| crystal | space group | system | method | result |
|---|---|---|---|---|
| Zr2WMoS8 | P3m1 | - | PBE+D3(BJ) | a-axis lattice constant 3.333 Å; unit-cell parameter c 24.13 Å; mass per unit volume 5.141 g/cm^3; ⟨d_NN⟩ 2.484 Å; minimum first-shell distance around S 2.443 Å; distance from sulfur to the furthest atom in its first coordination sphere 2.527 Å |
| Nb2PbBaO6 | P4mm | (001) in-plane biaxial strain of +2% | PBEsol | density of states within about 0.2 eV of the Fermi energy 0.297 states/eV per atom; average in-plane stress (tensile positive) 6.720 GPa |